| formula | symmetry | case | theory | remark | result |
|---|---|---|---|---|---|
| InGaPAs | Pmm2 | S-on-P substitution (S(P)) (next to 2 Ga and 2 In), 1 in 8 | r²SCAN | - | a-axis length 4.102 Å; lattice constant b 4.092 Å; c-axis length 11.62 Å; mean dopant-site bond length (CN = 4) 2.567 Å; change in cell volume per atom 0.962 % |
| LaNiAs2 (100) | P4/nmm | 7.9 Å film | mBEEF | doubtful: it includes the strain energy of another functional's geometry | surface formation energy 0.8 J m-2 |
| Ba2Y4Se5S | C2/m | - | PBEsol | - | density of states within about 0.4 eV of the Fermi energy 0.375 states/eV per atom; energy relative to the composition-weighted average of BaY2S3 and BaY2Se3 in their P-3m1 forms -4.608 meV per atom |
| PdF4 | Cmce | freestanding sheet, 3 layers | MS1 | - | density of states within about 0.2 eV of the Fermi energy 0.361 states/eV per atom |
| Na2RuF6 | P-31m | - | r²SCAN | - | spin polarization near E_F -100 %; largest local magnetic moment (spin contribution) 1.330 μB |
| As3Se4 | R-3m | sheet, 1 layer | r2SCAN+rVV10 | - | cleavage energy 0.3 J m-2 |
| W2Mo4AlGa | Pmmm | - | HSE06 | - | enthalpy of formation -0.1 eV per atom |
| Ta2V3Ni | R-3m | neutral Ta-on-V antisite, 24-atom cell, from the pure elements | LDA | doubtful: it includes the strain energy of another functional's geometry | E_f 0.2 eV |
| Sr2MnO3Cl (100) | P4/nmm | 7.7 Å film | HISS | - | calculated VBM–CBM gap 2.9 eV |
| tetragonal SrCuO2 | - | Pb-on-Sr substitution (Pb(Sr)), 1 in 8 | LDA | doubtful: it includes the strain energy of another functional's geometry | energy of substitution 4.2 eV |
| IrGe4 | P3121 | Na-on-Ge substitution (Na(Ge)) (site 2 of 3), 1 in 24 | PET-OMat-S (machine-learned potential) | - | energy of substitution 0.8 eV |
| LuAlNb2O8 | P1 | Ti-on-Nb substitution (Ti(Nb)) (6-fold site), 1 in 6 | N12 | doubtful | calculated largest energy gap near the Fermi level 2.253 eV |
| IrPd7 | Fm-3m | - | r²SCAN | - | a-axis length 7.788 Å |
| NbAsO5 | P4/n | - | LDA | - | calculated largest energy gap near the Fermi level 3.112 eV; calculated occupied-unoccupied gap 3.112 eV |
| Ni4Au2Si7 | C2/m | - | r²SCAN | - | calculated VBM–CBM gap 0.0 eV |
| La6In2C | Fm-3m | Cd substituting for In, 1 in 8 | HISS | doubtful: the cells may differ in a second way, such as a distortion that only some of them made, so their differences needn't come from the stated change | density of states within about 0.4 eV of the Fermi energy 0.746 states/eV per atom |
| Ba4Rh2AuZn | P-6m2 | (11-20) surface, 11.3 Å film | r2SCAN+rVV10 | - | surface formation energy 0.6 J m-2 |
| keithconnite (Pd20Te7) | - | Se-on-Te substitution (Se(Te)) (12-fold site), 1 in 14 | r²SCAN | doubtful: it includes the strain energy of another functional's geometry | energy of substitution 0.7 eV |
| La6CO5 (010) | C2/m | 10.9 Å film | r2SCAN+D3(BJ)-ATM | - | surface formation energy 1.3 J m-2 |
| La2ZnIrO6 | P21/c | - | HSE06 | - | calculated VBM–CBM gap 1.4 eV |
| Cd4Zn4S7Te | Pm | neutral antisite Te on the Cd sublattice (Te(Cd)) (site 4 of 4), 32-atom cell, from the pure elements | PET-OMat-S (machine-learned potential) | - | E_f 2.9 eV |
| Cd2ZnSeTe2 | Cmc21 | - | PET-MAD-S 1.6+D3(BJ) (machine-learned potential) | - | mean atomic volume 30 Å³/atom |
| Ti2Ni9Sb | P4/mmm | Si-on-Sb substitution (Si(Sb)), 1 in 4 | PBEsol | - | energy of substitution -1.3 eV |
| Cu3AsSSe3 | Cm | Bi substituting for As, 1 in 4 | OFR2 | - | density of states within about 0.4 eV of the Fermi energy 0.444 states/eV per atom |